{"compound": "Bi3AsS3", "space_group": "P21/m", "system": "(010) surface, 6.2 Å film", "method": "HISS", "electron affinity [eV]": 4.6}
{"compound": "Ca1 Hg1 I2 (11-20)", "space_group": "R-3m", "system": "6.6 Å thick film", "method": "WC", "electron affinity [eV]": 1.8}
{"compound": "Ni2Zr2Ge3", "space_group": "Cmcm", "system": "(010) surface, 8.5 Å film", "method": "DFT (r2SCAN)", "calculated band gap [eV]": 0.0}
{"compound": "Al1 Ca1 Pd1 Si2 (100)", "space_group": "I-4m2", "system": "4.1 Å thick film", "method": "DFT (r2SCAN)", "mean distance to the nearest neighbour [Å]": 2.544, "distance between the film's outermost nuclei [Å]": 2.297, "shortest distance between two atoms [Å]": 2.385}
{"compound": "Co1 Pd3 Si4", "space_group": "Pm", "method": "TM", "density of states within about 0.4 eV of the Fermi level [states/eV per atom]": 0.283}
{"compound": "La3InSn3", "space_group": "P-1", "system": "neutral In vacancy, 28-atom cell", "method": "DFT (PBEsol)", "density of states within about 0.4 eV of the Fermi level [states/eV per atom]": 0.766}
{"compound": "Cd4 Hg2 Se3 Te3", "space_group": "Pm", "method": "optB88-vdW", "calculated gap between filled and empty levels [eV]": 0.027}
{"compound": "Cr1 Ti5 (100)", "space_group": "Cmmm", "system": "8.9 Å thick film", "method": "DFT (PBEsol)", "surface energy [J/m2]": 2.0}
{"compound": "PtNi6Ge", "space_group": "P-6m2", "system": "neutral N interstitial, 24-atom cell", "method": "DFT (r2SCAN)", "remark": "doubtful", "net spin moment of the cell [μB]": 7.011}
{"compound": "Co1 Ti2", "space_group": "I4/mcm", "system": "neutral V_Ti, 24-atom host supercell, Co-rich regime", "method": "hybrid DFT (HSE06)", "remark": "doubtful: it includes the strain energy of another functional's geometry", "defect formation energy [eV]": 2.4}
{"compound": "Cs1 H2 O2 P1", "space_group": "Pnma", "system": "Si_P, 1 out of 8", "method": "DD-r2SCANH", "calculated widest gap near the Fermi level [eV]": 4.719, "calculated gap between filled and empty levels [eV]": 3.838, "net spin moment of the cell [μB]": 1, "largest spin moment on one atom [μB]": 0.282}
{"compound": "LaRhAl4Si2", "space_group": "P4/mmm", "system": "neutral Rh vacancy, 32-atom cell, from the pure elements", "method": "DFT (PBEsol)", "defect formation energy [eV]": 4.2}
{"compound": "Mg2 S1 Se4 Zn3", "space_group": "Imm2", "method": "hybrid DFT (HSE06)", "lattice constant a [Å]": 4.050, "lattice constant b [Å]": 4.061, "lattice constant c [Å]": 28.81}
{"compound": "S5 Te1 W3", "space_group": "Cm", "method": "MS0", "remark": "doubtful: it includes the strain energy of another functional's geometry", "energy of formation [eV/atom]": -0.6}
{"compound": "Cd5ZnS2Te4", "space_group": "P1", "system": "I substituting for Te (site 3 of 4), 1 in 8", "method": "optB88-vdW", "remark": "doubtful: it includes the strain energy of another functional's geometry", "substitution energy [eV]": 0.2}
{"compound": "Cu3 Pt3 Ti2 (10-10)", "space_group": "R32", "system": "6.1 Å thick film", "method": "DFT (PBEsol)", "work function [eV]": 4.6}
{"compound": "Ga3 N2 Y7", "space_group": "P2/m", "system": "Sn_Ga (16-fold site), 1 out of 6", "method": "r2SCAN+D3(BJ)-ATM+SOC", "density of states within about 0.4 eV of the Fermi level [states/eV per atom]": 0.382}
{"compound": "Br4 Cl2 Ir1 K2", "space_group": "C2/m", "method": "WC", "density of states within about 0.2 eV of the Fermi level [states/eV per atom]": 0.704, "spin polarisation near the Fermi level [%]": -57.78, "largest spin moment on one atom [μB]": 0.456}
{"compound": "Mg1 P4 Si2 Zn1", "space_group": "I-4", "system": "Be_Mg, 1 out of 5", "method": "evGW0@PBEsol", "calculated widest gap near the Fermi level [eV]": 1.905, "calculated gap between filled and empty levels [eV]": 1.905}
{"compound": "Ag1 Cu1 Mg4 (100)", "space_group": "I422", "system": "13.0 Å thick film", "method": "hybrid DFT (HSE06)", "work function [eV]": 3.5}
{"compound": "orthorhombic antiperovskite Sr3SiO (001)", "system": "7.0 Å thick film", "method": "DFT (PBEsol)", "ionization energy [eV]": 2.0}
{"compound": "Ca1 Cu3 Mg3 (0001)", "space_group": "P63/m", "system": "6.3 Å thick film", "method": "SG4", "work function [eV]": 3.6}
{"compound": "Mg1 Se4 Te1 Zn4 (010)", "space_group": "Imm2", "system": "6.1 Å thick film", "method": "HSE12", "ionization energy [eV]": 6.0}
{"compound": "Ru2 Si2 Zr1", "system": "(100) surface slab, roughly 8 angstroms thick, using the ordered phase's crystallographic axes, outermost ruthenium atoms replaced by cobalt", "method": "hybrid DFT (HSE06)", "work function [eV]": 4.5}